Calculated properties

According to CCSD(T)//ωB97X-D3(BJ), the gas-phase dissociation acnac → CH3C(O)CHC(CH3)N + CH3 (parent molecule: the neutral radical of the 4-methylamino-3-penten-2-onato ligand) (remark: not checked against measurements) has a dissociation energy at 0 K of 3.04 eV.
According to B2GP-PLYP-D3(BJ)//ωB97X-D3(BJ), cleavage of the PtOBr–Br bond in gas-phase PtOBr2 (remark: not checked against measurements; includes a large, rough spin-orbit shift; a ground state's spin is unsure) has a dissociation energy at 0 K of 1.88 eV.
At the r2SCAN-D4//ωB97X-D3(BJ) level, the gas-phase dissociation SnCl2(OMe2) → SnCl2 + Me2O (remark: not checked against measurements) shows a dissociation energy at 0 K of 0.74 eV.
According to B2GP-PLYP-D3(BJ)//ωB97X-D3(BJ), the gas-phase dissociation Zr(NHMe)(OMe)3 → Zr(OMe)3 + NHMe (remark: not checked against measurements) has a dissociation energy at 0 K of 3.91 eV.
At the CCSD(T)//ωB97X-D3(BJ) level, cleavage of the SCl2–Cl bond in gas-phase SCl3 (remark: not checked against measurements) shows a dissociation energy at 0 K of 0.60 eV.
According to PBE0-D3(BJ)//ωB97X-D3(BJ), the gas-phase dissociation BCpCl2 → BCl2 + Cp (remark: not checked against measurements) has a dissociation energy at 0 K of 3.52 eV.
At the B2GP-PLYP-D3(BJ)//ωB97X-D3(BJ) level, the gas-phase dissociation InMe(OH) → InMe + OH (remark: not checked against measurements) shows a dissociation energy at 0 K of 2.41 eV.
According to PBE0-D3(BJ)//ωB97X-D3(BJ), the gas-phase dissociation c-Si6H12 → H11Si6 (SMILES [SiH]1[SiH2][SiH2][SiH2][SiH2][SiH2]1) + H (parent molecule: cyclohexasilane) (remark: not checked against measurements) has a dissociation energy at 0 K of 3.42 eV.